{"formula": "Hf8C4N3", "sg": "C2/m, monoclinic", "case": "neutral nitrogen antisite on the carbon site (N(C)) (site 2 of 3), 30-atom cell", "xc": "v2-sregTM", "density of electronic states g(E) within roughly 0.4 eV on either side of the Fermi level [states/eV per atom]": 0.229}